Calculated properties

Within r²SCAN, TaH2 (space group R3m) is found to have a calculated density of 13.21 g/cm^3 and an electronic density of states at the Fermi level N(E_F) of 0.27 per eV per atom.